Calculated properties

HSE06 predicts that Mg4Zn4TeSSe6 (Cm) (remark: doubtful: it includes the strain energy of another functional's geometry) has an energy of mixing from Mg2Zn2SSe3 and Mg2Zn2TeSe3 in the R3m structure of -0.411 meV/atom.